First-principles data

c-boron nitride, Na$_\text{B}$, q = +1, spin state 2S = 3 by HSE (remark: its small supercell probably lowers the symmetry; from a small supercell, whose images affect the defect strongly) => d_Na–N (3 nearest N) 1.90 Å, stretching force constant between sodium and each of its 3 nearest nitrogen atoms 16.2 eV/Å², distance between Na and its 4th closest N neighbour 1.90 Å, bond-stretching force constant k between Na and its 4th closest N atom 14.7 eV/Å²